{"compound": "(0 1 0)-oriented Cu2AgPS4 surface", "space_group": "Pmn21", "method": "r2SCAN+rVV10", "surface energy [J/m2]": 0.36}
{"compound": "niobium osmium boride (Nb2OsB2)", "space_group": "P4/mnc", "system": "(2 1 2) face", "method": "r²SCAN", "surface energy [J/m2]": 2.89}
{"compound": "NdHfSbO6", "space_group": "P312", "system": "(0001) surface", "method": "r²SCAN", "surface energy [J/m2]": 1.21}
{"compound": "(0 1 0)-oriented clinopyroxene MnCaGe2O6 surface", "method": "r2SCAN+U", "surface energy [J/m2]": 0.87}
{"compound": "Cr5B3", "space_group": "I4/mcm", "system": "(105) surface, no spin", "method": "r²SCAN", "surface energy [J/m2]": 3.88}
{"compound": "Cu2MgGeTe4", "space_group": "I-4", "system": "(211) surface", "method": "r²SCAN", "surface energy [J/m2]": 0.39}
{"compound": "TcFe6Si", "space_group": "Cmmm", "system": "(112) surface", "method": "r²SCAN", "surface energy [J/m2]": 2.50}
{"compound": "(0001)-oriented Zr6CI12 surface", "space_group": "R-3", "method": "r²SCAN", "surface energy [J/m2]": 0.07}
{"compound": "(1 1 0)-oriented In2Te2S surface", "space_group": "Imm2", "method": "r²SCAN", "surface energy [J/m2]": 0.33}
{"compound": "(20-21)-oriented alpha-Gd surface", "method": "r²SCAN", "surface energy [J/m2]": 0.99}
{"compound": "Ca5Nb4O15", "space_group": "P-3c1", "system": "(0001) surface", "method": "r²SCAN", "surface energy [J/m2]": 0.88}
{"compound": "In3GaTe4", "space_group": "I-42m", "system": "(321) surface", "method": "r²SCAN", "surface energy [J/m2]": 0.21}